Simulation summary

Within scalar-relativistic r²SCAN, an isolated pair of neutral Cs and W atoms (lowest electronic state found, the interaction energy over the bare nuclei's repulsion) (remark: not checked against measurements; lacks spin-orbit coupling, which matters here) is found to have a screening function (2 Å apart) of 0.000188, a screening function (2.2 Å apart) of 8.01e-05, a screening function (2.4 Å apart) of 2.33e-05, a screening function (2.6 Å apart) of -1.04e-05 and a screening function (2.8 Å apart) of -3.25e-05.
a two-atom system of uncharged Sc and Kr in free space (lowest electronic state found, the interaction energy over the bare nuclei's repulsion) was studied in scalar-relativistic r²SCAN (remark: not checked against measurements), where its screening function (3.25 Å apart) equals 3.09e-05 and its screening function (3.5 Å apart) equals 1.82e-05.